Simulation summary

## amorphous carbon hydrogenated to 36 at.% H (model composition C96H54), one Xe atom, at one cell's lowest site, centred 2.36 Å from the nearest atom of the undisturbed glass, closest contact Xe to H 2.67 Å
r²SCAN+rVV10 results
remark: not checked against measurements; the glass is a bond-switching model
E_sol (vs. free gas, < 0 if bound): 0.51 eV
zero-point correction to the dissolution energy: 0.02 eV

## interstitial Ru in amorphous Si4O5N2, charge 0, mean over cells' lowest sites
HSE06 on r²SCAN geometries results
remark: not checked against measurements; a learned potential made the glass
insertion energy relative to an isolated Ru atom: -2.71 eV

## non-crystalline SiCN hydrogenated to 21 at.% H (cell formula Si46N32C26H28), one NH3 molecule, at one cell's lowest site, centred 1.57 Å from the nearest atom of the undisturbed glass, closest contact H to H 1.62 Å
r²SCAN+rVV10 results
remark: not checked against measurements; the glass is a bond-switching model; bonds of the glass change; for the intact gas, which may also react with the glass
E_sol (vs. free gas, < 0 if bound): -0.67 eV
zero-point correction to the dissolution energy: 0.12 eV

## TiAl in P4/mmm, interstitial B, most stable site, B next to 2 Al and 4 Ti, B taken from B2H6 with release of H2
RPBE on rescaled r²SCAN geometries results
remark: not checked against measurements; run without spin, though r2SCAN would give the crystal moments
heat of solution without zero-point correction: 0.20 eV
ΔE_sol (with r2SCAN ZPE correction): -0.10 eV

## OsAl in Pm-3m, B trapped at a vacancy of Os, B next to 7 Os and 1 Al, one Al atom moved from its own site to a site of Os, including the vacancy's formation, B taken from α-rhombohedral B, removed Os referred to the pure element
PBEsol on rescaled r²SCAN geometries results
remark: not checked against measurements
heat of solution without zero-point correction: 1.69 eV

## an extra Cu atom in amorphous Hf41Si11N48, relaxed from the largest voids, mean over sites
r2SCAN results
remark: not checked against measurements; a learned potential made the glass
solution energy with respect to elemental bulk Cu: 0.59 eV

## TiSi2 in #70, O_i, most stable site, O taken from O2 gas
PBEsol on rescaled r²SCAN geometries results
remark: not checked against measurements
heat of solution without zero-point correction: -1.04 eV
ΔE_sol (with r2SCAN ZPE correction): -1.00 eV

## NiAl in #221, Fe_Al, rich limits set by the pure elements or spontaneous vacancies, ignoring other compounds
optB86b-vdW on r²SCAN geometries results
remark: not checked against measurements
solution energy of Fe under Ni-rich conditions, relative to bulk Fe: 0.18 eV
solution energy of Fe under Al-rich conditions, relative to bulk Fe: 1.24 eV

## RuAl in #221, Sn_Al, rich limits set by the pure elements or spontaneous vacancies, ignoring other compounds
RPBE on r²SCAN geometries results
remark: not checked against measurements
solution energy of Sn under Ru-rich conditions, relative to bulk Sn: 0.02 eV
solution energy of Sn under Al-rich conditions, relative to bulk Sn: 1.29 eV

## an extra Co atom in amorphous InGaZnO4, charge +3, Fermi level at mid-gap, mean over cells' lowest sites
DD-PBE0 on r²SCAN geometries results
remark: not checked against measurements; a learned potential made the glass
insertion energy relative to an isolated Co atom: -6.09 eV

## isolated Zn atom dissolved in a-SiOₓ of composition x = 1.5, charge 0, mean over cells' lowest sites
PBEsol on r²SCAN geometries results
remark: not checked against measurements; the glass is a bond-switching model
solution energy with respect to elemental bulk Zn: 1.43 eV
insertion energy relative to an isolated Zn atom: -0.16 eV

## borophosphosilicate glass with a 3:2:14 molar ratio of boron to phosphorus to silicon (model composition Si28B6P4O75), one Ne atom, at one cell's lowest site, centred 2.92 Å from the nearest atom of the undisturbed glass, closest contact Ne to O 2.93 Å
PBE0-D3(BJ) on r²SCAN+rVV10 geometries results
remark: not checked against measurements; the glass is a bond-switching model
E_sol (vs. free gas, < 0 if bound): -0.08 eV